Computed values

We ran r2SCAN+rVV10 on an N atom (in C11H24HfN3; bonded to 2 C and Hf; N-C 1.44 to 1.45 Å, N-Hf 2.01 Å) of reacted HfCp(NMe2)3 (turned into C11H24HfN3 (with H from the slab, on O)) on hydroxylated anatase TiO2(001) surface (4.7 terminal OH/nm²) (at a coverage of 0.78/nm²) (remark: the real surface's full reconstruction is left out; other products may be lower) and found that its perpendicular height above the outermost heavy atom of the adsorbate-free substrate is 2.3 Å.
When the C11b MoSi2(110) / 7 atomic planes of Ti-terminated rock-salt TiN(111) / C11b MoSi2(110) junction (listed from the bottom up, matched at 3:7:3 surface cells, strained by up to 0.8%, each crystal's close-packed rows turned from the last one's by 19° then 19°) is calculated with LAK + Landauer transport (remark: the same calculation in r2SCAN missed its lab check on sharp joins of pure metals; an idealized interface; sensitive to the cell, as the crystal has few channels), the specific resistance (resistance × area) is 12.8 fΩ m², the average reflection probability R is 57.0 % and the Landauer conductance divided by cross-sectional area is 0.04450 ×10¹⁵ S/m².
We ran CCSD(T)//ωB97X-D3(BJ) on the gas-phase ion-pair formation e⁻ + SnH2(thf) → SnH(thf)⁺ + H⁻ + e⁻ (thf: tetrahydrofuran) (remark: not checked against measurements) and found that its 0 K thermochemical threshold energy is 7.78 eV.
When coherently strained Fe on Ag(100) (θ = 1 ML) is calculated with r2SCAN+rVV10, the electronic work function (EWF) is 4.20 eV, the d_min(first layer–Ag_sub) is 2.74 Å, the Bader partial charge per atom in the first layer is 0.24 e, the top-layer spin magnetic moment per atom (Hirshfeld, absolute value) is 3.23 μB and the Ed − EF of the surface layer is -1.43 eV.
We ran transition-state theory on ωB97M-V//r2SCAN+rVV10 on tetrakis(dimethylamido)hafnium adsorbed on a full inhibitor layer of aniline (bound by aniline + OH* → C6H6N* + H2O; 4.5 per nm²) on amorphous Al2O3 film surface with an areal OH density of 7.2/nm² (1.11 nm² periodic slab, gas held at 10 Pa) (remark: not checked against measurements; one patch of a glass that a learned potential made; the slab has a lower form; with estimated vibrations) and found that its common logarithm of the fraction of sites occupied by the intact molecule at equilibrium at 250 °C, disregarding reactions is -8.2.
When a free-standing [100] nanowire (d = 0.79 nm) of cubic intermetallic Mo3Al in No. 223 (one 16-atom Al4Mo12 unit per period, alternative magnetic configuration with atomic moments totaling 2.57 μB, the largest 0.47 μB) is calculated with r2SCAN (remark: magnetic here, unlike the bulk, perhaps spuriously), the ΔE per 16-atom cell with respect to the magnetic configuration with moments of up to 0.46 μB totalling 2.46 μB is 0.003 eV.
When the reaction Zn* + 2 F* + H(Me2amd)(g) → Zn vacancy + ZnF(Me2amd)(g) + HF(g) (Me2amd = N,N'-dimethylacetamidinate) at a top Zn atom (originally bonded to 4 F and 1 O) on fluorinated wz-ZnO(10-10), 11.9 F nm⁻² (1.34 nm² slab cell) is calculated with r2SCAN+rVV10 (remark: this method missed its lab check on which materials etch; the surface is metastable, as it has a lower form), the overall energy of reaction per atom etched is 2.62 eV.
We ran scalar-relativistic MP2 on an isolated pair of neutral Mg and Ta atoms (lowest electronic state found, classical scattering by the repulsive part of the potential, by centre-of-mass energy) (remark: not checked against measurements; less sure, as one determinant describes the pair poorly) and found that its diffusion cross-section Q⁽¹⁾ at E = 100 eV is 3.81 Å², its diffusion cross-section Q⁽¹⁾ at E = 300 eV is 2.22 Å², its diffusion cross-section Q⁽¹⁾ at E = 1000 eV is 1.13 Å² and its diffusion cross-section Q⁽¹⁾ at E = 3000 eV is 0.571 Å².
We ran RPBE ΔSCF on r2SCAN+rVV10 geometries on an S atom (in C4H9S; bonded to C, and to 3 Rh of the surface) of reacted BuSH (split into C4H9S (on Rh) and H (on Rh)) on bare Rh(111) (coverage 1.01 per nm²) (remark: not checked against measurements; other products may be lower) and found that its core-level S 2p3/2 binding-energy shift (relative to S bonded to H and C in gaseous BuSH, after adding the adsorbate-free surface's work function) is -1.17 eV.
When Zr in place of Ni at the Σ = 9 (221) symmetric tilt grain boundary (tilt axis [1-10]) in CsCl-type NiAl (solute replacing Ni at 2.8 Å from the GB plane, coverage of 1 atom per 0.74 nm²) is calculated with r2SCAN (remark: not checked against measurements; a lower, rearranged form isn't counted), the solute segregation energy, referenced to a substitutional site in bulk NiAl (negative values favour segregation) is -0.68 eV.
When cyclo[C(CH2CH3)(SiH)CHCHCHCH]* → cyclo[C(CH2CH3)(Si)CHCHCHCH]* + H* on Ni-terminated δ-Ni2Si(100) (axes b < a < c) is calculated with RPBE//rev-vdW-DF2, the forward barrier Ea,fwd, referenced to the adsorbed reactant is 0.02 eV.
When Ti(CH3)Cp2 adsorbed on Si-terminated C54-TiSi2(111) is calculated with r2SCAN+rVV10//rev-vdW-DF2 (remark: the same calculation in rev-vdW-DF2 missed its lab check; some starts fell apart, so it may be short-lived), the formation energy (reference species: Ti(s), CH4(g), H2(g)) is 10.91 eV.
We ran PBE0-D3(BJ) on the gas-phase reaction BiEt2 → BiEt + Et (remark: not checked against measurements) and found that its reaction enthalpy for bond cleavage at 298 K is 150.8 kJ/mol and its reaction entropy at 298 K and 1 bar is 182 J/(mol K).
When the removal of one surface atom as SiF(g) on Si0.5Ge0.5(100)(2×1) with one H per dimer atom, after H-to-F exchange of 0.8 H/nm² (1.23 nm² slab cell) is calculated with r2SCAN+rVV10 (remark: not checked against measurements; an upper bound; one random arrangement of the alloy), the minimum removal energy over the sites sampled, any ligands coming from the surface is 6.15 eV.
We ran LDA on wurtzite GaN co-doped with Be on 2.08% of cation sites and O on 2.08% of anion sites (stress-free, Ga47BeN47O SQS supercell, one configuration) (remark: the same calculation in r2SCAN+rVV10 missed its lab check) and found that its ε∞,⊥ is 5.60 and its εzz^∞ (z ∥ c) is 5.76.
We ran HSE06 (relaxed in HSE06) on a peroxide-type STH defect (q = +2) in a-InGaZnO4 (3 K/ps quench) (avg. of sites at the VB top) (remark: a learned potential made the glass; not checked against measurements, and a related check on crystals missed) and found that its effective electron–electron correlation energy U is -0.77 eV.
We ran r2SCAN-D4//PBE0-D3(BJ) on the gas-phase reaction B(NEtMe)3 + H2O → B(NEtMe)2(OH) + HNEtMe (remark: not checked against measurements) and found that its enthalpy of reaction at 298 K is -32.4 kJ/mol.
When gaseous ZnCl2(PH3)⁺ (doublet, in loosely held pieces, cation of: dichloro(phosphine)zinc) is calculated with ωB97X-D3(BJ) (remark: DFT may falsely share the charge between the ion's pieces), the ZPVE is 0.783 eV, the harmonic frequency of the softest vibrational mode is 32 1/cm and the highest harmonic frequency is 2586 1/cm.
When F trapped at a vacancy in Ni in Fm-3m (ferromagnetic) is calculated with PBEsol on rescaled RPBE geometries (remark: not checked against measurements), the log10 of the vacancy concentration per host atom required to trap 50% of the F at 100 °C is -39.8, the log10 of the vacancy concentration per host atom required to trap 50% of the F at 400 °C is -23.0 and the log10 of the vacancy concentration per host atom required to trap 50% of the F at 800 °C is -15.2.
When an O atom (in a molecule with no bond to the surface; bonded to C and Si; one of 2 alike) of intact adsorbed (3-aminopropyl)triethoxysilane on α-cristobalite SiO2(101) with 4.9 single silanols per nm² (coverage 0.61 per nm²) is calculated with r2SCAN ΔSCF on r2SCAN+rVV10 geometries (remark: its lab check passed, but had no case like this), the oxygen 1s ionisation energy referred to the adsorbate-free surface's vacuum level after calibration against a single measured line is 537.47 eV, the EB(O 1s) − EB(substrate O 1s) is -0.50 eV, the initial-state contribution to the O 1s core-level shift relative to the substrate peak is -0.42 eV and the final-state term of ΔEB(O 1s) relative to the substrate peak is -0.08 eV.
We ran r2SCAN+rVV10 on a gain peak (mostly the umbrella of CH3 bonded to Si) in the infrared difference spectrum (after less before, reacting groups only, field normal to the surface, 20 cm-1 line width) of the step SiMe3(NMe2) → SiMe3* + NMe2* on p(2×2) asymmetric-dimer phase of bare Si(100) (1.2 nm² per periodic cell) (remark: not checked against measurements; this method's intensities are noisy on Si and Ge, and weak ones by twofold or more; the product may have lower forms) and found that its IR intensity gained per cell (single-line equivalent at equal height) is 3.4 km/mol.
We ran optB88-vdW//r2SCAN+rVV10 on bis(acetylacetonato)dioxomolybdenum adsorbed on amorphous Si3N4 with 4.3 NH2 and 4.3 NH per 100 Å² of surface (in-plane cell area 2.33 nm²) (remark: not checked against measurements; one patch of a glass that a learned potential made; the slab has a lower form) and found that its non-dissociative adsorption energy (negative if bound) is -1.36 eV.
When breakdown of CHCHCHC already adsorbed on ruthenium (10-11) into CHCHC* and CH* is calculated with optB88-vdW//rev-vdW-DF2 (remark: not checked against measurements), the reaction energy at infinite separation of the adsorbed species is -0.41 eV.
When Nb on Hf's site next to a vacancy of O in monoclinic HfO2 in P21/c (on the O site with 4 Hf neighbours at a mean 2.20 Å, net spin 1 μB at charge 0 and 2 μB at charge -1) is calculated with HISS + one-dimensional multiphonon theory with HSE06 coupling (remark: such values missed their lab check badly, and real capture can be far faster), the electron capture cross section by direct multiphonon emission at 300 K for the defect in charge state 0 is 4.5e-17 cm².